Calculated properties

| formula | space group | theory | shear modulus [GPa] | Young's modulus [GPa] |
|---|---|---|---|---|
| monoclinic vanadium fluorophosphate (V(PO$_4$)F) | C2/c | r2SCAN+U | 58 | 140 |
| monoclinic cobalt diphosphide (CoP$_2$) | P2$_1$/c | r²SCAN | 138 | 328 |
| BiTh2N2 | I4/mmm | r²SCAN | 37.1 | 95 |
| cubic Co$_2$NbGa | F$\bar{4}$3m | r²SCAN | 39 | 108 |
| trigonal Ti$_8$Al$_4$C$_3$O | P$\bar{3}$m1 | r²SCAN | 119 | 282 |
| orthorhombic HfVIr | Cmcm | r²SCAN | 90 | 239 |
| tetragonal RbNi$_4$As$_3$ | P4/mmm | r2SCAN+rVV10 | 29 | 76 |
| orthorhombic ordered Cu$_2$Te$_{2.5}$Se$_{0.5}$ | Pmmn | r²SCAN | 14 | 38 |
| K4OBr2 | I4/mmm | r²SCAN | 10 | 24 |
| orthorhombic Sr$_3$TaSb$_3$O | Pnma | r2SCAN+rVV10 | 16 | 42 |
| tetragonal LaIn$_2$Bi | P4/mmm | r2SCAN+rVV10 | 24 | 64 |
| cubic CuCo$_4$S$_8$ | F$\bar{4}$3m | r²SCAN | 28 | 77 |
| ilmenite-type ZnGeO3 | R-3 | r²SCAN | 63 | 169 |
| Ca3ZnO | Pm-3m | r²SCAN | 32 | 79 |
| CaRhSn2 | Cmcm | r²SCAN | 39 | 99 |
| hexagonal Hf$_3$Al | P6$_3$/mmc | r²SCAN | 61 | 155 |
| tetragonal Cu$_5$S$_4$ | I$\bar{4}$2m | r²SCAN | 29 | 80 |
| KPd3Tl2 | P6/mmm | r²SCAN | 33 | 86 |
| tetragonal cesium tetraperoxotantalate (Cs$_3$Ta(O$_2$)$_4$) | I$\bar{4}$2m | r²SCAN | 12 | 32 |
| CoTi6N4 | Cmcm | r2SCAN+rVV10 | 151 | 375 |
| tetragonal NdTeF | P4/nmm | r²SCAN | 40 | 102 |
| tetragonal rubidium germanide (RbGe) | I4$_1$/acd | r²SCAN | 10 | 24 |
| Rh3Zn4 | I4/mmm | r²SCAN | 72 | 189 |
| tetragonal Th$_4$Co$_3$Sb$_8$ | P$\bar{4}$2m | r2SCAN+rVV10 | 51 | 130 |
| orthorhombic Ca$_3$Ag$_2$Ga$_9$ | Immm | r²SCAN | 44 | 108 |
| trigonal Sc$_3$AgGa$_2$ | P$\bar{3}$m1 | r²SCAN | 35 | 92 |
| monoclinic Ca$_2$VWO$_6$ | P2$_1$/c | r²SCAN | 92 | 233 |
| monoclinic TiNb$_2$C$_3$ | C2/m | r2SCAN+rVV10 | 215 | 521 |
| Y2Pd2Al | Immm | r²SCAN | 33 | 89 |
| rock-salt lanthanum monoxide | Fm$\bar{3}$m | r2SCAN+rVV10 | 68 | 175 |
| monoclinic NaCr$_2$Te$_4$ | P2/m | r²SCAN | 14 | 37 |
| tetragonal LaNiBN | P4/nmm | r²SCAN | 61 | 163 |